Simulation summary

| formula | system | functional | remark | ¹⁷O quadrupolar coupling constant C_Q [MHz] |
|---|---|---|---|---|
| a-InGaZnO4 at a low density of 5.24 g/cm³ | O atom (bonded to 1 In, 1 Ga and 1 Zn; to 1 In, 1 Ga and 2 Zn without the defect; 3.37 Å from the defect) at interstitial H (charge -1; as a hydroxyl; nearest metals Ga at 2.5 Å, In at 2.6 Å, In at 2.9 Å, Ga at 2.9 Å and In at 3.0 Å) | LAK on r²SCAN geometries | such values missed their lab check; a learned potential made the glass; metals trap two of the electrons, and in HSE06 such forms are almost never as stable as charge +1; includes a lasting rearrangement of the glass | 3.65 |